Calculated properties

According to r²SCAN+U, TlPuO(AsO4) (space group C2/c) has an O 2p PDOS per atom integrated over occupied states of 4.8 and an occupied O 2p band centre relative to the VBM of -3.10 eV. According to r²SCAN, Mg5Pd intermetallic (space group #51) has a Pd 4d PDOS per atom integrated over occupied states of 9.7 and an occupied Pd 4d band center relative to the Fermi level of -3.29 eV.